Calculated properties

Task: estimate the r2SCAN meta-GGA result for the AlIn7P8(331) surface (F-43m) (remark: may be polar).
Answer: E_surf 0.93 J/m^2

Task: estimate the r2SCAN meta-GGA result for Ni2Co7 (P-31m).
Answer: cell volume per atom 10.7 Å3/atom

Task: estimate the r2SCAN meta-GGA result for the Al3Ti2C4(0001) surface (P6_3/mmc).
Answer: E_surf 1.55 J/m^2

Q: What does r2SCAN+rVV10 give for MoHgN2 (P6_3/mmc)?
A: The shear modulus of elasticity is 83 GPa and the Young modulus is 220 GPa.

Task: estimate the HSE06 hybrid DFT result for Ta2Bi4O11 (P-1).
Answer: calculated band gap E_g 4.10 eV

Task: estimate the HSE06 hybrid DFT result for Sr3GeS4 (R3m).
Answer: calculated band gap E_g 1.91 eV

Task: estimate the r2SCAN meta-GGA result for the (11-23) surface of NiAs-type MnSb (P63/mmc).
Answer: E_surf 0.83 J/m^2

Q: What does r2SCAN meta-GGA give for Rh6La2P (Fm-3m)?
A: The calculated band gap E_g is 0.00 eV.

Task: estimate the the study of a defect in DD-RSH-CAM (in r2SCAN+rVV10's lattice) result for S vacancy in Zn3In2S6 (P3m1).
Answer: defect acceptor level above the VBM (DD-RSH-CAM) 0.37 eV and DD-RSH-CAM depth of the deepest anion vacancy defect level, measured from the nearer of the VBM and CBM 0.42 eV

Task: estimate the r2SCAN meta-GGA result for Y6Te2S3 (C2/m).
Answer: net magnetic moment μ 0.00 μ_B/atom

Task: estimate the r2SCAN+rVV10 result for Na2Re3Se6 (C2/c).
Answer: volumetric mass density 7.30 g/cm3, ΔE vs. competing phases -51 meV per atom and cohesive energy 4.57 eV atom⁻¹

Q: What does r2SCAN meta-GGA give for FeCo2B (Pnma)?
A: The formation energy per atom is -0.18 eV atom⁻¹.